Calculated properties

When Cu6SnO8 (Fm-3m) (at 3 GPa) is calculated with r²SCAN, the cell volume per atom is 12.5 Å3/atom.